Hf2In3Ti4 [C2/m], (100)-oriented surface, thickness t = 6.9 Å | r²SCAN | surface energy: 1.75 J/m²
Cd2HgMgTe4 [P3m1], (11-20)-oriented surface, thickness t = 11.5 Å | N12-SX | theoretical smallest direct gap: 1.962 eV
niobium oxide arsenate [P4/n], germanium incorporated on the niobium sublattice (GeNb), 1 in every 8 substituted | r²SCAN | net spin moment of the cell: 1 μB | largest spin moment on one atom: 0.785 μB
Al3Nb5 [I4/mcm], (101)-oriented surface, thickness t = 6.8 Å | r2SCAN+D3(BJ)-ATM | density of states within about 0.2 eV of the Fermi level: 0.820 states/eV per atom
GaBiV2O8 [P-1] | r²SCAN | energy of formation: -2.19 eV per atom
Hf3Au4 [I4/mmm] | HSE06 | theoretical band gap: 0.00 eV
In5NP4 [R3m], (11-20) surface, 6.1 Å film | LDA | ionization potential: 5.25 eV
InIr4Ti3 [P4/mmm], lead incorporated on the indium sublattice (PbIn), 1 in every 4 substituted | HSE06 | substitution energy: 1.34 eV
scandium monotelluride [P6_3/mmc], tin incorporated on the scandium sublattice (SnSc), 25% Sn doping | r²SCAN | lattice constant a: 4.093 Å | lattice constant c: 15.64 Å | mean distance from the doped site to its 6 nearest neighbours: 3.532 Å | change in volume per atom: 11.67 %
Cu8MgY3 [Cm], neutral yttrium monovacancy (VY) (next to 12 Cu, 1 Mg and 3 Y), 36-atom cell, chemical potentials of the pure elements | PET-OMAD-S (machine-learned potential) | defect formation energy: 0.85 eV
Au2SnU [R-3m], lead incorporated on the tin sublattice (PbSn), 1 in every 8 substituted | PBEsol | substitution energy: 0.61 eV
Ti5Al2N3 [R-3m], neutral Ti vacancy (site 1 of 3), 40-atom cell | HISS | density of states within about 0.4 eV of the Fermi level: 0.316 states/eV per atom
Cd3S3Te2Zn2 [I-4m2] | Stillinger-Weber (force field) | lowest optical phonon at the zone centre (negative if imaginary): 54.27 cm⁻¹
Ca3FeN3 [P6_3/m] | PBEsol | density of states within about 0.4 eV of the Fermi level: 0.387 states/eV per atom | largest spin moment on one atom: 1.567 μB
Zr6AlAs2 [P-62m] | PBEsol | lowest optical phonon at the zone centre (negative if imaginary): 102.2 cm⁻¹
ScIn2CrO6 [R3] | r²SCAN (remark: doubtful) | hole mass (harmonic mean over directions): 3.420 m_e
Hf4Ni3P8 [P-4m2] | r²SCAN | energy of formation: -0.96 eV per atom
Al2AuCa [Cmcm], (001)-oriented surface, thickness t = 14.0 Å | HSEsol | work function: 4.17 eV
ZrTa2Fe3 [P4/mmm] | EAM (force field) | bulk modulus: 153 GPa
Ag5Se4 [I4/m] | PBEsol | elastic constant C33: 70.15 GPa | elastic constant C44: 3.74 GPa | Poisson's ratio (Hill average): 0.444 | longitudinal speed of sound in a polycrystal: 3.003 km/s | transverse speed of sound in a polycrystal: 0.952 km/s | elastic Debye temperature: 111.7 K
NbPd6Zn [P4/mmm] | HISS | volume: 14.9 Å³ per atom
Cu6GeSe8Ti [I-4m2], iodine incorporated on the selenium sublattice (ISe) (next to 3 Cu and 1 Ti), 1 in every 16 substituted | LDA | density of states within about 0.4 eV of the Fermi level: 0.473 states/eV per atom
Br5Cs2ITh [I4mm], strontium incorporated on the cesium sublattice (SrCs), 1 in every 8 substituted | r²SCAN | change in volume per atom: 0.379 %
Hf3Si2 [P4/mbm], Na substituting for Hf (6-fold site), 1 in 18 | LAK (remark: doubtful: it includes the strain energy of another functional's geometry) | substitution energy: 3.09 eV